First-principles data

According to r2SCAN+rVV10, rhombohedral Sb2TeI (R-3m) has a m_e* of 0.22 m0.
According to r2SCAN meta-GGA, tetragonal KO3 (potassium ozonide) (I4/mcm) has a total magnetic moment per atom of 0.00 μ_B/atom.
According to r2SCAN meta-GGA, orthorhombic ZrNi6Al6 (Immm) has an enthalpy of formation of -0.61 eV per atom.
At the HSE06 hybrid DFT level, monoclinic CuOsBr6 (C2/m) shows a calculated direct gap E_g^dir of 1.67 eV.